Calculated properties

Task: estimate the r²SCAN+rVV10 result for a freestanding (100)-oriented Hf$_{0.5}$Zr$_{0.5}$O$_2$ thin film 6 cation layers thick, cut from the ferroelectric orthorhombic Pca2_1 phase (polar axis c, Hf and Zr in alternate planes, 1×2 cell, bare, doped with 1 Ta for Hf and 1 N for O per 51 Å² cell, dopants in the outermost cation layer at the face with the lower vacuum level before doping) (remark: this method missed its lab check; the doped film is only metastable; the doped film is only metastable with the dopants in the middle).
Answer: Ta dopant segregation energy from the center of the film (negative favors segregation) -0.700 eV per Ta

Task: estimate the LDA on r²SCAN+rVV10 geometries result for a slab model of the tetragonal ZrO$_2$ (101) surface (P42/nmc, free-standing, 6 cation layers) (unpassivated, 1 substitutional Ta on Zr and 1 N on O per 45 Å² cell in cation layer 1 from the surface, orientation indexed to a = 3.6 Å, b = 3.6 Å, c = 5.2 Å) (remark: the same calculation in r2SCAN+rVV10 missed its lab check).
Answer: Ta dopant segregation energy from the center of the film (negative favors segregation) -0.272 eV per Ta